Crystal & Symmetry & Case & Functional & Remark & Result \\
\hline
Sr$_{2}$SnS$_{3}$(100) & C2/c & slab thickness = 12.6 Å & r2SCAN & doubtful: it includes the strain energy of another functional's geometry & specific surface energy 0.83 J m⁻² \\
ScNiAl & P31m & Ga substituting for Al, 1 in 9 & optB88-vdW & doubtful: it includes the strain energy of another functional's geometry & energy of substitution 0.04 eV \\
CaAg$_{2}$Ga$_{2}$(100) & P4/nmm & slab thickness = 8.6 Å & PBEsol & - & work function 3.91 eV \\
ScSnO$_{2}$ & R$\bar{3}$m & - & r2SCAN & - & near-Fermi-level density of states (DOS, window half-width ≈ 0.4 eV) 0.120 states/eV per atom \\
Na$_{2}$Li$_{2}$ZrO$_{4}$ & C2/m & - & HSE06 & - & formation energy per atom -2.42 eV/atom \\
AuBa$_{2}$N & R$\bar{3}$m & (11$\bar{2}$0) surface plane, 10.0 Å film & HSE12s+SOC & - & calculated electronic band gap 0.94 eV \\
Ti$_{5}$GaSb$_{2}$(101) & I4/mcm & slab thickness = 11.5 Å & HSE06 & doubtful: it includes the strain energy of another functional's geometry & specific surface energy 1.68 J m⁻² \\
KTlSe$_{2}$ & I4/mcm & - & HSE06 & - & cell length a 8.204 Å; c lattice constant 7.135 Å; density 5.551 g/cm3; mean NN distance 2.891 Å; average distance between K and its 10 nearest neighbours 3.531 Å \\
Co$_{3}$IrGa$_{4}$ & Pmmm & - & PBEsol & - & bulk modulus B 209 GPa \\
Sr$_{2}$RuGa$_{3}$ & P6$_{3}$/mmc & neutral $\mathrm{V_{Sr}}$, 36-atom host supercell & optPBE-vdW & - & near-Fermi-level density of states (DOS, window half-width ≈ 0.4 eV) 0.598 states/eV per atom \\
NbSnSe4 & C2/m & - & rev-vdW-DF2 & - & formation energy per atom -0.55 eV/atom \\
Cu$_{2}$NiO$_{3}$(010) & Pmmn & slab thickness = 9.3 Å & r2SCAN & not the ground state; doubtful & total magnetic moment per atom 0.52 μB per atom \\
Pt9LiAg2 & P-3m1 & - & r2SCAN & - & calculated electronic band gap 0.00 eV \\
Pb2SnSSe2 & Imm2 & - & PET-MAD-S 1.6 (machine-learned potential) & - & mean atomic volume 27.9 Å³ per atom \\
Ir$_{7}$Cu & Fm$\bar{3}$m & $\mathrm{Li_{Cu}}$, 1 in every 4 substituted & PBEsol & - & near-Fermi-level density of states (DOS, window half-width ≈ 0.4 eV) 1.062 states/eV per atom \\
C15 TaCr$_{2}$ & - & $\mathrm{Ru_{Cr}}$, 1 in every 16 substituted & r2SCAN & - & energy of substitution -0.31 eV \\